Simulation summary

Within HSE06 hybrid DFT, Zn8S6TeSe in Pm, no. 6 is found to have an electron effective mass of 0.18 electron masses.
Within r²SCAN+rVV10, Mo4SeTe7 in Cm, no. 8 (remark: doubtful) is found to have an electron effective mass of 0.64 electron masses.
Hf2Pt2AlSb in I-42d was studied in mTASK, where its electron effective mass equals 0.71 electron masses.
CuCdGaS3 in Cm, no. 8 was studied in r2SCAN meta-GGA, where its electron effective mass equals 0.14 electron masses.